1. H-passivated Si(100)-2×1 surface made up of H–Si–Si–H dimers, band of the antisymmetric deformation of CH3 bonded to C (mixed with the scissor of CH2 bonded to C and N; antisymmetric deformation of CH3 bonded to N; 7 modes per cell) at the reacting site after the step Si-H* + Hf(NEtMe)4 → Si-Hf(NEtMe)3* + HNEtMe, 1.2 nm² cell: r2SCAN+rVV10 (remark: the product may have lower forms) harmonic frequency ω of the band's lowest-frequency mode 1454 cm⁻¹, position of the band's highest-lying mode in the harmonic approximation 1493 cm⁻¹
2. OH-terminated α-cristobalite SiO2(101) with 4.9 single Si-OH groups per nm², band of the antisymmetric C-H stretch of CH3 bonded to N (the lower in wavenumber of 2 such; 2 modes per cell) at the reacting site after the step O-H* + SiMe2(NMe2)2 → O-SiMe(NMe2)2* + CH4, 1.6 nm² cell: r2SCAN+rVV10 (remark: such values missed their lab check in r2SCAN+rVV10; the product may have lower forms) harmonic frequency ω of the band's lowest-frequency mode 2993 cm⁻¹, position of the band's highest-lying mode in the harmonic approximation 3010 cm⁻¹